SnGe2O6 in C2 / DFT (LDA) (remark: doubtful: it relaxed to a cell whose proportions differ from the given one's by over 8%) / electron band mass 0.34 m₀
Cu4Zn4AsP3 in P-43m / DFT-PBE / formation energy -0.06 eV per atom
WMo2S6 in P3m1, +1% uniaxial strain along [11-20] / PET-OMAD-S+D3(BJ) (machine-learned potential) / energy difference ΔE with respect to the unstrained lattice 1.085 meV per atom / stress along the uniaxial loading direction (positive for tension) 2.187 GPa
ZnSnBi2 in R3m / DFT-PBE / volume per atom 35.8 Å³ per atom
pyrochlore Lu2Zr2O7 in Fd-3m / PBE0 / computed Eg^dir 4.628 eV
Sr2ZrSnO6 in I4/m, P = 6 GPa / DFT (r2SCAN) / volume per atom 13.2 Å³ per atom
MnFe6Pd in P4/mmm / DFT-PBE / formation energy 0.07 eV per atom
NaScSTe in P2/m, Pm atomic arrangement with 67% mixed pairs / DFT-PBE / average DOS within approximately ±0.4 eV of the Fermi level 0.287 states/eV per atom / energy relative to the R3m ordering with 33% unlike pairs 214.3 meV per atom